Calculated properties

compound, symmetry, theory, result
PaPbBa₂S₆, P2₁/c, r2SCAN+rVV10, N(EF) including spin-orbit coupling 0.41 per eV per atom
MnCe₂Tl₃S₆, C2/m, r2SCAN+rVV10, net magnetization 0.00 μ_B/atom
Bi₅InSr₂, I4/mmm, r2SCAN+rVV10, "hyperbolic bandwidth 0.00 eV; mean ε2 over 800–2500 nm (interband only, no Drude term) 55"
CeSiBO₅, P3₁, r2SCAN+U shifted to the HSE06 gap, ordinary-ray index of refraction at a wavelength of 589 nm 1.72; refractive index nc at 589 nm 1.73
iota-phase Ce₇O₁₂, -, r2SCAN+U, bulk modulus K 146 GPa
Ir₅Pu₂B₄, Fmmm, r2SCAN meta-GGA, boron electric field gradient (Vzz) 0.82 ×10²¹ V/m²; boron electric field gradient (EFG) asymmetry parameter 0.71; magnitude of the B quadrupole coupling constant 0.803 MHz; highest B NQR frequency 0.434 MHz
V₃YBa₂O₈, Pmmm, r2SCAN+U, enthalpy of formation -2.94 eV per atom
YTiPd6, P4/mmm, r2SCAN meta-GGA, mean net atomic charge of Y from Bader analysis 1.72 e; mean net atomic charge of Ti from Bader analysis 1.59 e; mean net atomic charge of Pd from Bader analysis -0.55 e